DFT results

## RbEuBi [P4/nmm]
r²SCAN+rVV10 results
effective mass of conduction electrons within the a–b plane: 0.28 m0
electron effective mass me* along the c direction: 0.36 m0